{"formula": "K2Ra2BaO4", "sg": "C2/m", "xc": "hybrid DFT (HSE06)", "computed band gap Eg [eV]": 2.34}